{"compound": "TiNbV4", "space_group": "F-43m, No. 216", "system": "Ta replacing Nb, 1-in-4 replacement", "method": "r²SCAN+SOC", "substitutional energy [eV]": -0.2}
{"compound": "Ba3Pt7Ga2", "space_group": "C2/m, No. 12", "system": "Al replacing Pt (6-fold site), 1-in-21 replacement", "method": "BEEF-vdW", "remark": "doubtful: it includes the strain energy of another functional's geometry", "substitutional energy [eV]": 0.1}
{"compound": "PdAl2", "space_group": "Fm-3m, No. 225", "system": "Zr replacing Al, 1-in-16 replacement", "method": "r²SCAN-L", "substitutional energy [eV]": 0.8}
{"compound": "2H-tantalum(IV) selenide", "space_group": "P63/mmc, No. 194", "system": "Ga replacing Ta, 1-in-8 replacement", "method": "rVV10", "substitutional energy [eV]": 2.8}
{"compound": "sodium potassium niobate (KNaNb2O6)", "space_group": "Pm, No. 6", "system": "N replacing O (site 1 of 6), 1-in-24 replacement", "method": "HSE06", "remark": "doubtful: it includes the strain energy of another functional's geometry", "substitutional energy [eV]": 5.3}
{"compound": "MgYAg6", "space_group": "C2/m, No. 12", "system": "Hf replacing Y, 1-in-4 replacement", "method": "r²SCAN+SOC", "remark": "doubtful: it includes the strain energy of another functional's geometry", "substitutional energy [eV]": 1.0}
{"compound": "ilmenite cadmium metastannate", "space_group": "R-3, No. 148", "system": "vanadium replacing Sn, 1-in-8 replacement", "method": "r2SCAN", "substitutional energy [eV]": -1.9}
{"compound": "NbSe2", "space_group": "P-6m2", "system": "Sn substituting for Se (site 4 of 4), 1 in 24", "method": "MS0", "remark": "doubtful: it includes the strain energy of another functional's geometry", "substitutional energy [eV]": 1.8}